Calculated properties

γ′-GaSe in R-3m, sheet, 2 layers by rev-vdW-DF2 -> computed E$_{g}$ (direct) 1.291 eV [observed: bulk GaSe (ε, P-6m2): smallest direct gap = 2.03 eV (single crystal, 300 K, from excitonic lineshape fit to absorption edge, E perpendicular to c, optical absorption)]
Al$_{5}$P$_{3}$As$_{2}$ in Cm by DFT (PBEsol) -> computed E$_{g}$ (direct) 1.628 eV
Cs$_{2}$RbGaF$_{6}$(110) surface in Fm-3m, t$_{film}$ = 9.7 Å by rev-vdW-DF2 -> computed E$_{g}$ (direct) 4.781 eV
SrTe$_{2}$ in I4/mcm by N12-SX -> computed E$_{g}$ (direct) 2.065 eV